DFT results

| formula | system | method | remark | result |
|---|---|---|---|---|
| Ni/Si-terminated NiSi(111) with adsorbed CH3NHCH2CH | - | rev-vdW-DF2 | - | nearest surface Si distance from adsorbate C 1.94 angstrom; nearest surface Si distance from adsorbate N 1.96 angstrom; d(C–C) in the adsorbate 1.53 angstrom; longest carbon-nitrogen bond length in the adsorbate 1.51 angstrom |
| CH3NCH2 adsorbate on (021)-oriented C49 TiSi2 terminated by its Si plane (lattice constants a < c < b) | - | rev-vdW-DF2 | - | nearest surface Si distance from adsorbate C 2.01 angstrom; nearest surface Si distance from adsorbate N 1.83 angstrom; nearest surface Ti distance from adsorbate N 2.38 angstrom; longest carbon-hydrogen bond length in the adsorbate 1.11 angstrom; longest carbon-nitrogen bond length in the adsorbate 1.50 angstrom |
| hexafluorobutadiene adsorbed on bare CoSi2(111), ending in a Si-Co-Si trilayer | adsorbed as the whole molecule, 0.91 per square nanometre | vdW-DF2 | at best metastable, as a reacted form is lower in r2SCAN+rVV10 | minimum C-Si distance between adsorbate C and surface Si 2.01 angstrom |
| cyclo[CH2CH2CH2CH2CH2CH2CHCH] adsorbate on the Si-terminated PtSi(011) facet (axes b < a < c) | - | rev-vdW-DF2 | - | nearest surface Si distance from adsorbate C 1.95 angstrom; max. C-C bond length (adsorbate) 1.57 angstrom |
| CN adsorbed on the (111) facet of NiSi2 with Si as the terminating layer | - | rev-vdW-DF2 | - | nearest surface Si distance from adsorbate C 1.85 angstrom; d(C–N) in the adsorbate 1.17 angstrom |
| EtCOOH adsorbed on bare Si(100), with buckled dimers (p(2×2)) | coverage 0.85 per nm², intact | r2SCAN+rVV10 | - | minimum C-Si distance between adsorbate C and surface Si 2.03 angstrom; minimum O-Si distance between adsorbate O and surface Si 1.70 angstrom; largest change in d(C–O) from the free to the adsorbed molecule 0.237 angstrom |
| CH3 adspecies on the Si termination of tetragonal MoSi2(112) | - | rev-vdW-DF2 | - | nearest surface Si distance from adsorbate C 1.90 angstrom; d(C–H) in the adsorbate 1.10 angstrom |
| CH3CHCH on Ni-terminated delta-Ni2Si(100) (axes b < a < c) | - | rev-vdW-DF2 | - | nearest surface Si distance from adsorbate C 1.89 angstrom; nearest surface Ni distance from adsorbate C 2.04 angstrom; d(C–H) in the adsorbate 1.10 angstrom; max. C-C bond length (adsorbate) 1.50 angstrom |
| HCO adsorbed on Co/Si-terminated CoSi(100) precovered with 13.7 Si per nm² | 1.17 nm² cell | rev-vdW-DF2 | the surface itself rearranges | nearest surface Si distance from adsorbate C 1.97 angstrom; nearest surface Si distance from adsorbate O 1.70 angstrom; d(C–H) in the adsorbate 1.10 angstrom; d(C–O) in the adsorbate 1.42 angstrom |